{"compound": "[SiO(H2SiO4)(H3SiO4)(OH)]2- (solvent: water)", "system": "tetrahedral, singlet, ligand bound by 2 O, protonated at O ×5; ligand, in any protonation state: silicate", "method": "ωB97M-V/SMD//B3LYP-D4 with no outer waters", "lowest Wiberg bond order from Si to the ligand's O": 0.63, "highest Wiberg bond order from Si to the ligand's O": 0.68, "Si–oxo Wiberg bond index": 1.03, "WBI(Si–OH)": 0.70}